Computed values

| Crystal | Symmetry | System | Functional | Cell volume per atom [A^3/atom] |
|---|---|---|---|---|
| monoclinic V2MoRuN2 | No. 5 | - | optPBE-vdW | 11 |
| orthorhombic SrYAgSe3 | No. 63 | - | r²SCAN-L | 26 |
| SrCa2O3 | P-3m1 | - | r2SCAN meta-GGA | 15 |
| rhombohedral GaAl3AsSb3 | No. 160 | +1.5% uniaxial strain along [1-100] | r2SCAN meta-GGA | 28 |
| Rb4ClBr3 | Pm-3m | - | BEEF-vdW | 43 |
| trigonal Sn2HfS3Se3 | No. 156 | - | r²SCAN+D3(BJ)-ATM | 25 |
| rhombohedral Li2CdSnBr6 | No. 146 | -0.75% biaxial strain in the (10-10) plane | HSE06 hybrid DFT | 28 |
| tetragonal NbNiPd | No. 107 | - | PET-OMat-S (machine-learned potential) | 15 |